orthorhombic Sr4ZrTi3O12 [Pmmm, orthorhombic], under biaxial strain of -0.5% in the (010) plane by r2SCAN → length of lattice vector a 3.973 Å, b-axis lattice constant 5.627 Å, cell parameter along the c axis 11.17 Å, crystallographic density Dx 5.170 g/cm³, mean NN distance 2.108 Å, minimum first-shell coordination distance d_min of Zr 1.987 Å
monoclinic Sc2InAl3Mg3O12 [Cm, monoclinic], under biaxial strain of +0.5% in the (001) plane by r2SCAN → length of lattice vector a 5.667 Å, b-axis lattice constant 9.816 Å, cell parameter along the c axis 8.489 Å, crystallographic density Dx 3.971 g/cm³, mean NN distance 1.931 Å, minimum first-shell coordination distance d_min of O 1.840 Å
Pb8S7Se [Fmm2] by rev-vdW-DF2 → length of lattice vector a 8.326 Å, b-axis lattice constant 8.620 Å, cell parameter along the c axis 23.49 Å, crystallographic density Dx 7.726 g/cm³, mean NN distance 2.721 Å
hexagonal Gd2Zn6Si3 [P-62m, hexagonal] by PBE+U → length of lattice vector a 7.498 Å, cell parameter along the c axis 4.028 Å
orthorhombic NbVN2 [Pmma, orthorhombic] by PBE → length of lattice vector a 5.378 Å, b-axis lattice constant 2.899 Å, cell parameter along the c axis 5.005 Å, crystallographic density Dx 7.313 g/cm³, mean NN distance 2.137 Å, minimum first-shell coordination distance d_min of N 2.129 Å
corundum-type gallium(III) oxide by PBEsol → length of lattice vector a 5.006 Å, cell parameter along the c axis 13.46 Å, crystallographic density Dx 6.394 g/cm³, mean NN distance 1.932 Å, minimum first-shell coordination distance d_min of O 1.932 Å, distance from oxygen to the furthest atom in its first coordination sphere 2.081 Å [measured: a = 4.982, c = 13.439 Å (corundum), density = 6.44 g/cm³ (α, X-ray density)]
rhombohedral MgScAlO4 [R3m, rhombohedral], under an applied pressure of 2 GPa by PBEsol → length of lattice vector a 3.230 Å, cell parameter along the c axis 24.73 Å, crystallographic density Dx 3.571 g/cm³, mean NN distance 1.922 Å, minimum first-shell coordination distance d_min of Al 1.847 Å, distance from aluminum to the furthest atom in its first coordination sphere 1.865 Å
orthorhombic BaSrPdO3 [Imm2, orthorhombic], under an applied pressure of 3 GPa by PBEsol → length of lattice vector a 3.648 Å, b-axis lattice constant 3.990 Å, cell parameter along the c axis 12.90 Å, crystallographic density Dx 6.711 g/cm³, mean NN distance 2.189 Å, minimum first-shell coordination distance d_min of Ba 2.564 Å